Task: estimate the HSE06 result for an Ge-for-Ga substitution at a Ga dangling bond with three N back-bonds near the interface of SiO$_2$ on polar Al$_{0.25}$Ga$_{0.75}$N surfaces (within Al$_{0.25}$Ga$_{0.75}$N at 0.5 Å from interface 1, formed by SiO$_2$ and the metal-polar (0001) surface of Al$_{0.25}$Ga$_{0.75}$N) (remark: one site in one model; the defect moves or rebonds away from this site; a hybrid's energy for a metal is a doubtful reference; not checked against measurements).
Answer: passivation reaction energy (negative if exothermic) exchanging atoms with Ge and α-Ga (Fermi level at mid-gap of Al0.25Ga0.75N) 0.88 eV

Q: What does HISS give for an Ge-for-Ga substitution at a Ga dangling bond with three N back-bonds near the interface of Si$_3$N$_4$ on polar GaN surfaces (0.6 Å deep in GaN, interface 1, Ga-face (0001) GaN/Si$_3$N$_4$) (remark: one site in one model; a hybrid's energy for a metal is a doubtful reference; not checked against measurements)?
A: The passivation reaction energy (negative if exothermic) exchanging atoms with Ge and α-Ga (Fermi level at mid-gap of GaN) is 1.22 eV.